Simulation summary

Formula & Space group & Case & Functional & Remark & Energy of substitution [eV] \\
\hline
TeS3 & Im-3m & substitutional selenium impurity at the tellurium site, 1-in-8 replacement & AM05 & doubtful: it includes the strain energy of another functional's geometry & -0.12 \\
ThGeO4 & I41/amd & La substituting for Th, 1 in 6 & DFT-r2SCAN & - & 4.03 \\
Sn3S2Se4 & P-3m1 & substitutional chlorine impurity at the selenium site (site 1 of 2), 1-in-16 replacement & PET-OMAD-S+D3(BJ) (machine-learned potential) & doubtful: it relaxed to a cell whose proportions differ from the given one's by over 8% & -1.12 \\
In2BrI & Amm2 & substitutional sulfur impurity at the bromine site, 1-in-6 replacement & DFT-PBE & doubtful & 1.48 \\
TaS2 & - & substitutional phosphorus impurity at the sulfur site in a sheet, 1-in-24 replacement & DFT-PBEsol & doubtful & 1.54 \\
Sn2Si3C2Ge3 & P1 & substitutional indium impurity at the tin site (site 1 of 2), 1-in-6 replacement & DFT-PBE & - & -0.07 \\
Ga3Al2As5 & Cm & substitutional phosphorus impurity at the arsenic site (site 5 of 5), 1-in-15 replacement & DFT-PBE & doubtful: it includes the strain energy of another functional's geometry & -0.20 \\
Mg2CdZnO4 & P4/mmm & substitutional nitrogen impurity at the oxygen site (next to 2 Cd and 4 Mg), 1-in-16 replacement & DFT (LDA) & doubtful: it includes the strain energy of another functional's geometry & 4.61 \\
AgCu7O4 & P2/m & P substituting for O (4-fold site), 1 in 8 & MACE-MPA-0 (machine-learned potential) & - & 1.96 \\
TaMoS2Se2 & P3m1 & Bi substituting for Se (next to 3 Mo), 1 in 8 & rVV10 & - & 1.93 \\
PtSeTe & Cm & substitutional sulfur impurity at the selenium site (site 2 of 3), 1-in-9 replacement & DFT-r2SCAN & doubtful: it includes the strain energy of another functional's geometry & 0.12 \\
antifluorite Li2Se & Fm-3m & substitutional iodine impurity at the selenium site, 1-in-16 replacement & SevenNet-l3i5 (machine-learned potential) & - & 0.69 \\
WMo3S8 & Pmm2 & substitutional phosphorus impurity at the sulfur site (site 3 of 4), 1-in-16 replacement & PBE+D3(BJ) & - & 1.79 \\
Sr2HfZrO6 & I4/m & substitutional hydrogen impurity at the oxygen site (2-fold site), 1-in-18 replacement & DFT-PBE & - & 5.95 \\
TaNb2AsP2 & Cm & substitutional sulfur impurity at the phosphorus site (site 3 of 4), 1-in-12 replacement & MACE-MPA-0 (machine-learned potential) & - & 0.32 \\
In2AlSb3 & I-4m2 & substitutional cadmium impurity at the aluminum site, 1-in-5 replacement & PET-OMat-S (machine-learned potential) & - & 0.29 \\